{"compound": "InHgGaF6", "space_group": "P312", "method": "PBEsol", "E_form [eV atom⁻¹]": -2.00}
{"compound": "tetragonal Ti2V2Si4As3P", "space_group": "I4mm", "method": "MS1", "E_form [eV atom⁻¹]": -0.49}